DFT results

* ordered Ga₀.₅Al₀.₅As₀.₅Sb₀.₅ (space group No. 156), (112̄0) surface, 4.2 Å thick: DFT (PBEsol) electron affinity 3.79 eV
* MgZnSSe (space group R3m), (11-20) surface, 4.0 Å film: WC electron affinity 3.19 eV
* ordered Hf₀.₅Zr₀.₅PCl, atomically thin sheet: DFT (PBEsol) electron affinity 4.68 eV
* 2H-SiC, (101̄0) surface, slab thickness 13.3 Å, H-passivated: HSE06@PBE electron affinity 1.95 eV
* ordered Ge₀.₇₅Si₀.₂₅ (space group No. 12), (1 0 0) surface, slab thickness 19.5 Å, H-passivated: HSE06@PBE electron affinity 3.42 eV
* ThCo₂As₂ (space group No. 129), (1 0 0) surface, 4.1 Å thick: DFT (PBEsol) electron affinity 3.91 eV
* CuInTe2 (space group I-42d), (110) surface, 6.5 Å film: HSE06 hybrid DFT electron affinity 4.45 eV
* CdI2-type SnSe₂, atomically thin sheet, 3 layers thick: optB88-vdW electron affinity 5.62 eV [experiment: SnSe2 (P-3m1): electron affinity 5.18 eV (n-type)]
* Sn₃SeTe₂ (space group No. 164), (101̄0) surface, 7.6 Å thick: DFT (PBEsol) electron affinity 4.45 eV
* Al6P3As2Sb (space group C2), (100) surface, 12.0 Å film: DFT (PBE) electron affinity 4.40 eV
* ordered K₀.₅Na₀.₅LiTe (space group No. 51), (1 1 0) surface, 9.3 Å thick: DFT (PBE) electron affinity 2.28 eV
* AgAlSSe (space group No. 9), (0 1 0) surface, 12.2 Å thick: DFT (PBE) electron affinity 4.15 eV
* Li₂NbBiO₆ (space group No. 148), (112̄0) surface, 10.4 Å thick: HSE06@PBE electron affinity 6.00 eV
* InAlO₃ (space group No. 12), (1 0 0) surface, 12.8 Å thick: DFT (PBE) electron affinity 4.25 eV
* ZrMo₂O₈ (space group No. 164), atomically thin sheet, thickness 1 layer: vdW-DF-cx electron affinity 5.63 eV
* ordered InSe₀.₅Te₀.₂₅S₀.₂₅, atomically thin sheet: r2SCAN meta-GGA (remark: doubtful) electron affinity 4.22 eV
* ordered InP₀.₅Sb₀.₅ (space group No. 156), (112̄0) surface, 4.4 Å thick: r2SCAN meta-GGA electron affinity 3.58 eV
* PbSb2Te4, sheet: DFT (PBEsol) electron affinity 4.36 eV
* monoclinic GeP (space group C2/m), sheet, 1 layer: PBE0@PBE electron affinity 3.30 eV
* Ge2SiC (space group P3m1), (11-20) surface, 7.1 Å film: r2SCAN meta-GGA electron affinity 4.28 eV
* ordered In₀.₅Ga₀.₅As (space group No. 8), (0 1 0) surface, 10.4 Å thick: DFT (PBE) electron affinity 3.92 eV
* GaAlO₃ (space group No. 160), (112̄0) surface, 9.2 Å thick: DFT (PBEsol) electron affinity 4.56 eV
* GeBi₂Te₄, atomically thin sheet, in-plane strain ε_xx = ε_yy = +1%: vdW-DF-C09 (remark: doubtful) electron affinity 4.98 eV
* ordered In₀.₅Ga₀.₅P₀.₅Sb₀.₅ (space group No. 156), (112̄0) surface, 8.4 Å thick: DFT (PBEsol) electron affinity 3.90 eV